With PBEsol ΔSCF on r2SCAN+rVV10 geometries, we obtain for a Sn atom (bonded to 4 N, and to 2 Mo of the surface) of intact adsorbed Sn(NMe2)4 on pristine Mo(110) (coverage = 0.89/nm2) (remark: not checked against measurements; at best metastable, as a reacted form is lower) a core-level Sn 3d5/2 binding-energy shift (relative to Sn bonded to 4 N in gaseous Sn(NMe2)4, after adding the adsorbate-free surface's work function) of -1.21 eV.
Calculations on the reaction [C6H5N]H* + Ru(EtCp)2 → [C6H5N]Ru(EtCp)* + EtCpH (Ru(EtCp)2 = bis(ethylcyclopentadienyl)ruthenium) at a full inhibitor layer of aniline (bound by aniline + OH* → C6H6N* + H2O; 4.5 per nm²), less one molecule per cell, on amorphous Al2O3 surface with an OH density of 7.2 nm⁻² (lateral cell area 1.11 nm², under 10 Pa of gas) with transition-state theory on rev-vdW-DF2//r2SCAN+rVV10 (remark: not checked against measurements; a higher saddle may lie on the way; one patch of a glass that a learned potential made; the slab has a lower form; with estimated vibrations) yield a log10 of the reverse rate constant in s⁻¹ (250 °C) of 4.0 and a log10 of the reaction probability per collision (250 °C) of -38.1.
Calculations on the aqueous oxidation of the Si-Ge bond of Si(OSiH3)3-GeH3 (a cluster model of SiGe under its native oxide) by peracetic acid (3 further explicit waters, etchant at 1 mol/L, multistep oxidation) with ωB97M-V/SMD//B3LYP-D4 (remark: this method missed its lab check; ωB97M-V's barriers for Ge and SiGe are far above those from measured etch rates) yield a Gibbs energy barrier at 25 °C (largest rise from the reactants or any minimum reached first) of 86.4 kJ/mol, a log10 of the Eyring rate per bond in s⁻¹ (25 °C, 1 mol/L of etchant) of -2.3 and a log10 of the second-order Eyring rate constant per bond in L mol⁻¹ s⁻¹ (25 °C, dilute limit) of -2.3.
Calculations on an O atom (bonded to 3 Ga; 3.08 Å from the defect) at an O vacancy holding one H (charge -1; as H on metal; the missing O was bonded to 3 Ga; nearest metals Ga at 1.6 Å, Ga at 1.6 Å, Ga at 2.1 Å, Ga at 3.3 Å and Ga at 3.4 Å) in amorphous Ga2O3 (a-Ga2O3) with HSE06 on r2SCAN geometries (remark: such values missed their lab check; a learned potential made the glass; metals trap two of the electrons, and in HSE06 such forms are almost never as stable as charge +1; the sign means little, as η is near 1) yield a quadrupole coupling C_Q of ¹⁷O of -3.48 MHz.